| crystal | space group | system | method | remark | surface energy γ [J/m2] |
|---|---|---|---|---|---|
| Sr3(BO3)P (10-12) | P6_3/mmc | - | r²SCAN | - | 0.88 |
| ScNiGa5 | P4/mmm | (112) surface, no spin | r²SCAN | - | 0.96 |
| LiCaAs | Pnma | (100) surface | r²SCAN | - | 0.89 |
| Cd2Ge2Sb3N (1 0 0) | C2 | - | GGA-PBEsol | - | 0.47 |
| Li3CuV4O12 (0 1 0) | C2 | - | r²SCAN | - | 0.52 |
| Sn2Te3 | P-31m | (10-11) surface | r2SCAN+rVV10 | - | 0.29 |
| chalcopyrite ZnGeP2 | I-42d | (110) surface | r2SCAN+rVV10 | - | 1.04 |
| Tl2Sn2S5 | C2/c | (021) surface | r2SCAN+rVV10 | - | 0.34 |
| La6FeTl2 (1 1 0) | C2/m | no spin | r²SCAN | - | 0.59 |
| La2MgTiO6 (1 0 -1) | P2_1/c | - | r²SCAN | - | 1.32 |
| In2GeTe | I-42d | (110) surface | r²SCAN | - | 0.45 |
| CoOs3 (10-10) | P-6m2 | - | r²SCAN | - | 3.13 |
| Ba3Sb2P (11-20) | P-62m | - | r²SCAN | may be polar | 0.63 |
| TlFeO3 (1 2 1) | Pnma | - | r2SCAN+U | - | 1.02 |
| PbSnS2 (0 0 1) | Pmc2_1 | - | r2SCAN+rVV10 | - | 0.33 |
| ZrZn (2 1 0) | Pm-3m | - | r²SCAN | - | 2.00 |
| YBO3 (2 1 0) | Pnma | - | r²SCAN | - | 0.95 |
| ordered MgTe0.75Se0.25 (1 1 3) | P-4m2 | - | r²SCAN | - | 0.48 |
| TiOsGe | Ima2 | (121) surface | r²SCAN | - | 2.12 |
| Sn3Te2S (10-10) | P-3m1 | - | r2SCAN+rVV10 | - | 0.35 |
| TiAuAl (10-13) | P6_3/mmc | - | r²SCAN | - | 1.57 |
| Hf3ZnO (1 3 0) | Cmcm | - | r²SCAN | - | 1.74 |
| Mn3Ir5 (1 1 1) | Cmmm | - | r²SCAN | - | 2.62 |
| Ti4SiN3 (10-12) | P6_3/mmc | - | GGA-PBEsol | - | 2.07 |